r2SCAN run on Hf2Ir intermetallic (Fd-3m, #227) finished: bulk modulus = 167 GPa
r2SCAN run on Fe2Pt5 (C2/c) finished: bulk modulus = 231 GPa
PBEsol run on Ta5Si3N (P63/mcm, #193) finished: bulk modulus = 241 GPa
r2SCAN+U run on sodium copper oxide NaCu3O2 (Ibam, #72) finished: bulk modulus = 86 GPa
r2SCAN+rVV10 run on In3Se4 (R-3m) finished: bulk modulus = 32 GPa
r2SCAN run on Zr6CN2 (C2/m, #12) finished: bulk modulus = 154 GPa
r2SCAN+rVV10 run on CdGaSbSe (R3m, #160) finished: bulk modulus = 54 GPa
r2SCAN run on NbZn2 Laves phase finished: bulk modulus = 156 GPa
r2SCAN+rVV10 run on lead gold titanium oxide Pb27AuTi2O33 (P1, #1) finished: bulk modulus = 35 GPa
r2SCAN run on SrAl2SiO3N2 (P212121, #19) finished: bulk modulus = 131 GPa
r2SCAN run on MgNi4O5(O2)2 (P2/c, #13) finished: bulk modulus = 82 GPa
r2SCAN run on yttrium platinum germanide Y3PtGe2 (Pnma, #62) finished: bulk modulus = 83 GPa
r2SCAN run on Ti3Ru2 intermetallic (P4/mmm, #123) finished: bulk modulus = 191 GPa
r2SCAN+U run on titanium vanadium oxide Ti2VO5 (C2/c, #15) finished: bulk modulus = 189 GPa
r2SCAN run on barium platinum germanide BaPtGe (P213, #198) finished: bulk modulus = 73 GPa
r2SCAN+rVV10 run on Sc4SiTe3 (P2/c, #13) finished: bulk modulus = 69 GPa
r2SCAN run on Ti5Rh6Cu intermetallic (Immm, #71) finished: bulk modulus = 204 GPa
r2SCAN run on titanium vanadium germanide Ti4V2Ge5 (Ibam, #72) finished: bulk modulus = 154 GPa
r2SCAN+U run on silver cobalt fluoride AgCoF6 (P-1, #2) finished: bulk modulus = 28 GPa
r2SCAN run on strontium aluminum oxide Sr3Al2O6 (C2/c, #15) finished: bulk modulus = 65 GPa
r2SCAN+rVV10 run on In27SbP26 (F-43m) finished: bulk modulus = 69 GPa
r2SCAN+rVV10 run on Sr19Ga9N9 (C2/m) finished: bulk modulus = 36 GPa
r2SCAN+rVV10 run on ScGeTe3 (R-3, #148) finished: bulk modulus = 26 GPa
r2SCAN+rVV10 run on rubidium magnesium bromide Rb4MgBr6 (R-3c, #167) finished: bulk modulus = 17 GPa